DFT results

## NaSCN (space group Pnma)
HSE06 results
calculated least direct gap: 5.46 eV

## MgZn2Te3 (space group Cc), interstitial B
r²SCAN+rVV10 results
binding energy of one added B atom: -4.26 eV
volume that one added B atom takes up: 18.8 Å³
change of the cell's net moment with one B atom added: 1 μB

## SrHf$_4$N$_5$ (space group I4/m, No. 87)
r2SCAN results
calculated band gap: 0.0 eV

## Pt$_7$Cu (space group Fm$\bar{3}$m, No. 225)
r2SCAN results
shear modulus: 76 GPa
Young's modulus: 209 GPa

## In$_8$Al$_{23}$BP$_{32}$ (space group P$\bar{4}$2m, No. 111)
r²SCANh results
net moment: 0.0 μB/atom

## LiCl (space group P63mc)
DD-RSH-CAM results
calculated band gap by DD-RSH-CAM: 9.95 eV
observed: LiCl (Fm-3m): band gap 9.33 eV

## alpha-ThSi2-type LaGe2 (space group I41/amd)
r2SCAN results
energy of formation: -0.7 eV/atom

## Bi$_{16}$O$_{16}$(BO$_2$F)(SO$_3$)$_7$ (space group P1, No. 1), no spin
HSE06 results
volume: 15 Å³/atom

## La$_2$Pt$_3$Si (space group R$\bar{3}$m, No. 166)
r2SCAN results
energy of formation: -1.1 eV/atom

## Mn$_4$N$_3$ (space group I4/mmm, No. 139)
r2SCAN results
largest atomic moment: 3.34 μB
magnetisation: 0.12 T
size of the spin polarisation at Fermi level: 47 %
lead of parallel spins over the best other order: -201 meV per magnetic atom

## Ba24MnSi7O40 (space group I-4m2)
r²SCAN0 results
remark: the magnetic order is undecided
net moment: 0.0 μB/atom

## Pt$_2$InSe$_3$ (space group P$\bar{3}$m1, No. 164)
r²SCAN+rVV10 results
energy of formation: -0.5 eV/atom

## 6H-perovskite Ba$_3$CaRu$_2$O$_9$, interstitial boron
r2SCAN results
binding energy of one added B atom: 1.66 eV
volume that one added B atom takes up: 14.9 Å³
change of the cell's net moment with one B atom added: 1 μB

## CuAu-ordered Ga$_{0.5}$Al$_{0.5}$As
HSEsol results
volume: 22 Å³/atom

## ordered Ga$_{0.5}$Al$_{0.5}$P(001) slab (space group P$\bar{4}$m2, No. 115)
r²SCAN+rVV10 results
surface energy: 1.4 J/m2

## PtTe2 (space group P-3m1), orbitals: Pt Te
the single-layer tool (HSE06, on r²SCAN+D4's structure) results
band gap of a free layer in HSE06: 1.06 eV

## ZnMnTe2 (space group R3m), (01-18) surface
r²SCAN+rVV10 results
surface energy: 0.5 J/m2

## β-Y$_5$Mg$_{24}$(110) slab
r2SCAN results
remark: on (110), next to Mg and Y
energy of CH4's fragments side by side in r2SCAN: -0.63 eV

## MoNi$_5$ (space group C2/m, No. 12)
r2SCAN results
shear modulus: 99 GPa
Young's modulus: 262 GPa

## La$_3$YO$_6$(21$\bar{3}$4) slab (space group R$\bar{3}$, No. 148)
r2SCAN results
surface energy: 1.0 J/m2

## MgCd$_2$S$_3$ (space group Cmc2$_1$, No. 36)
r²SCANh results
calculated least direct gap: 3.01 eV
calculated band gap with spin-orbit coupling: 2.99 eV
density: 3.93 g/cm³
energy above competing phases: 8 meV/atom

## Na2ZnI4 (space group Pnma)
G₀W₀@r²SCAN (with r²SCAN's spin-orbit coupling added) results
calculated least direct gap by G0W0 with spin-orbit coupling: 5.19 eV
calculated excess of the least direct gap over the band gap by G0W0 with spin-orbit coupling: 0.00 eV

## TlSmS$_2$ (space group R$\bar{3}$m, No. 166)
HSE06 results
remark: 4f levels left out
calculated band gap: 2.2 eV

## V$_{16}$Si$_7$CO$_{56}$ (space group R$\bar{3}$, No. 148)
HSE06 results
calculated band gap: 3.5 eV